Ibam SiSe2(100) on Fd-3m MgAl2O4(111), fit 2; r²SCAN+rVV10 with HSE06 band edges; band offset VBM(film) − VBM(substrate) -0.657 eV; band offset CBM(film) − CBM(substrate) -5.27 eV
P-3m1 Ag2BaS2(0001) on P2/c YTaO4(010); r²SCAN+rVV10 with HSE06 band edges; band offset VBM(film) − VBM(substrate) 3.45 eV; band offset CBM(film) − CBM(substrate) -0.199 eV